First-principles data

Q: What does B2GP-PLYP-D3(BJ)//ωB97X-D3(BJ) give for the gas-phase dissociation Htriaz → (CH3)2CHNNNH + iPr (parent molecule: 1,3-diisopropyltriazene) (remark: not checked against measurements)?
A: The D_0 is 3.30 eV.

Q: What does B2GP-PLYP-D3(BJ)//ωB97X-D3(BJ) give for the gas-phase dissociation Sn(acac) → Sn + acac (acac: acetylacetonato) (remark: not checked against measurements; an atom's spin-orbit lowering may be too small)?
A: The D_0 is 3.72 eV.

Q: What does r2SCAN-D4//ωB97X-D3(BJ) give for the gas-phase dissociation InMe2(SiH3) → InMe(SiH3) + CH3 (remark: not checked against measurements)?
A: The D_0 is 2.39 eV.

Task: estimate the PBE0-D3(BJ)//ωB97X-D3(BJ) result for the gas-phase dissociation ZnEt(iPr) → Zn(iPr) + C2H5 (remark: not checked against measurements).
Answer: D_0 2.58 eV